| compound | symmetry | system | theory | remark | result |
|---|---|---|---|---|---|
| La6SnO12 | R-3 | neutral O vacancy (next to 1 Sn), 38-atom cell | N12 | - | mean density of states in a window of roughly ±0.4 eV centred on E_F 0.925 states/eV per atom |
| TiPt8 | I4/mmm | - | TM | - | mean density of states in a window of roughly ±0.4 eV centred on E_F 0.832 states/eV per atom |
| cubic Laves phase LaAl2 | - | neutral N at an interstitial site, 24-atom simulation cell | BEEF-vdW | - | mean density of states in a window of roughly ±0.4 eV centred on E_F 0.586 states/eV per atom |
| Os2B3 | P63/mmc | Ag on the Os site, 1 out of 16 | BEEF-vdW | - | mean density of states in a window of roughly ±0.4 eV centred on E_F 0.203 states/eV per atom |
| Ag5Pb2O6 | P-31m | As on the Pb site, As doping level: 25% | r2SCAN+rVV10 | - | mean density of states in a window of roughly ±0.4 eV centred on E_F 0.061 states/eV per atom |
| ordered Si0.5Ge0.125Sn0.375 | Pmm2 | - | HISS | - | mean density of states in a window of roughly ±0.4 eV centred on E_F 0.010 states/eV per atom |
| Ti2IrGe2 | P4/mnc | neutral Ir vacancy, 40-atom simulation cell | SCAN+rVV10 | - | mean density of states in a window of roughly ±0.4 eV centred on E_F 0.666 states/eV per atom |
| Mn3FeSi4 | R3 | neutral Si vacancy (next to 1 Fe, 6 Mn and 6 Si), 32-atom simulation cell | rSCAN | - | mean density of states in a window of roughly ±0.4 eV centred on E_F 0.416 states/eV per atom; DOS spin polarization near E_F -39.95 %; total magnetic moment per cell 32.76 Bohr magnetons; highest spin moment of any atom 2.738 Bohr magnetons |
| SrMgPd2Ga | I-4m2 | neutral Sr interstitial, 25-atom cell | LDA | - | mean density of states in a window of roughly ±0.4 eV centred on E_F 0.448 states/eV per atom |
| Fe4Pd3Ni | I4/mmm | - | r²SCAN | - | mean density of states in a window of roughly ±0.4 eV centred on E_F 0.622 states/eV per atom; DOS spin polarization near E_F -59.18 %; highest spin moment of any atom 3.186 Bohr magnetons |
| Ta2Pt9In | P4/mmm | - | GGA-PBEsol | - | mean density of states in a window of roughly ±0.4 eV centred on E_F 0.642 states/eV per atom |
| YSc2InN | P4/mmm | - | LDA | - | mean density of states in a window of roughly ±0.4 eV centred on E_F 0.485 states/eV per atom |
| Ni4AuS8 | F-43m | Fe on the Au site, 1 out of 4 | r²SCAN | - | mean density of states in a window of roughly ±0.4 eV centred on E_F 0.491 states/eV per atom |
| TaW2Mo5 | P42/mmc | - | r²SCAN | - | mean density of states in a window of roughly ±0.4 eV centred on E_F 0.455 states/eV per atom |
| Ta4AlC3 | P63/mmc | - | LDA | - | mean density of states in a window of roughly ±0.4 eV centred on E_F 0.290 states/eV per atom |
| HfZr5In6 | Immm | Ta on the Zr site (site 3 of 3), 1 out of 15 | HSE | - | mean density of states in a window of roughly ±0.4 eV centred on E_F 0.475 states/eV per atom |
| Ta2N | P-31m | - | r2SCAN+SOC | - | mean density of states in a window of roughly ±0.4 eV centred on E_F 0.355 states/eV per atom |
| La2Ru3Ni | R-3m | neutral Ni vacancy, 24-atom cell | GGA-PBEsol | - | mean density of states in a window of roughly ±0.4 eV centred on E_F 0.950 states/eV per atom |
| NiVO4 | Imma | Ta substituting for V, 1 in 6 | GGA-PBEsol | doubtful: the moment doesn't fit the electron count, so bands are partly filled on this k-mesh | mean density of states in a window of roughly ±0.4 eV centred on E_F 0.460 states/eV per atom; DOS spin polarization near E_F 7.52 %; total magnetic moment per cell 1.16 Bohr magnetons; highest spin moment of any atom 0.275 Bohr magnetons |
| La2NiGa8 | Cmmm | Al on the Ga site (site 2 of 3), 1 out of 24 | GGA-PBEsol | - | mean density of states in a window of roughly ±0.4 eV centred on E_F 0.422 states/eV per atom |
| Ni6InSb | P-6m2 | neutral In on the Ni site (site 2 of 2), 24-atom simulation cell | MS1 | - | mean density of states in a window of roughly ±0.4 eV centred on E_F 0.730 states/eV per atom |
| WAl12 | Im-3 | Ti on the Al site, Ti doping level: 4.17% | WC | - | mean density of states in a window of roughly ±0.4 eV centred on E_F 0.398 states/eV per atom |
| HfPt6Ag | P4/mmm | - | rMS-RPBEl | - | mean density of states in a window of roughly ±0.4 eV centred on E_F 0.770 states/eV per atom |
| rock-salt ScSe | Fm-3m | C substituting for Se, 1 in 16 | r2SCAN+SOC | - | mean density of states in a window of roughly ±0.4 eV centred on E_F 0.589 states/eV per atom |
| Sr2AuAl7 | P4mm | - | SCAN+rVV10 | - | mean density of states in a window of roughly ±0.4 eV centred on E_F 0.284 states/eV per atom |
| BaPdAuGe2 | Cmme | - | r²SCAN | - | mean density of states in a window of roughly ±0.4 eV centred on E_F 0.483 states/eV per atom |
| Fe2Co3Ni4 | C2/m | - | GGA-PBEsol | - | mean density of states in a window of roughly ±0.4 eV centred on E_F 1.091 states/eV per atom; DOS spin polarization near E_F -52.58 %; highest spin moment of any atom 2.620 Bohr magnetons |
| BaSr2Ag6 | P6/mmm | Zn on the Ag site, 1 out of 18 | HSE | - | mean density of states in a window of roughly ±0.4 eV centred on E_F 0.375 states/eV per atom |
| Mg2IrAl3 | P63/mmc | neutral Ir on the Al site, 36-atom simulation cell | r²SCAN | - | mean density of states in a window of roughly ±0.4 eV centred on E_F 0.378 states/eV per atom |
| Ba3ScTi2O9 | P-3m1 | neutral Ba vacancy (site 1 of 2), 30-atom simulation cell | vdW-DF2 | doubtful: a missing or small moment may come from starting with too little spin, or none | mean density of states in a window of roughly ±0.4 eV centred on E_F 0.663 states/eV per atom; total magnetic moment per cell 0.004 Bohr magnetons; highest spin moment of any atom 0.001 Bohr magnetons |
| LaCoNiAs2 | Cmme | Si on the As site (4-fold site), 1 out of 12 | HSE | - | mean density of states in a window of roughly ±0.4 eV centred on E_F 0.372 states/eV per atom |
| 1T-SiTe2 | P-3m1 | - | HSE | - | mean density of states in a window of roughly ±0.4 eV centred on E_F 0.292 states/eV per atom |